## LiCo2IO6 (R3, #146)
HSE06 results
volume: 9.7 Å³ per atom

## Ta4Ir5Bi5 (I-4, #82)
revM11 results
calculated lowest direct bandgap: 5.747 eV

## Au3NbS3Se (R3m), on the lattice of Ag3NbS3Se
PBEsol results
elastic Debye temperature θ_D: 193.5 K

## MgIn2SnAs4 (Aem2)
PET-MAD-S 1.6 (machine-learned potential) results
volume: 28.1 Å³ per atom

## Hg2Mg4SeTe5 (P3m1, #156)
HSEsol results
calculated bandgap: 0.92 eV

## ScPb2TaO6 (I4/m, #87)
r²SCAN results
volume: 13.3 Å³ per atom

## VNbO5 (P4/nmm, #129), +1.5% uniaxial strain along [100], other dimensions held
r²SCAN+rVV10 results
directionally averaged hole effective mass (harmonic mean): 2.223 mₑ

## GaIn3N2Sb2 (Pm, #6), +1.2% uniaxial strain along [001]
PBEsol results
remark: doubtful: the average over energy may be far from the value at the Fermi level itself, and can even change the other way
density of states within about 0.2 eV of the Fermi energy: 0.296 states/eV per atom